CsLiGeF6 in P312, +1.5% biaxial strain in the (0001) plane by HISS => calculated band gap Eg 9.6 eV
In2Ga2As2PSb in Cmm2 by rVV10 => calculated band gap Eg 0.0 eV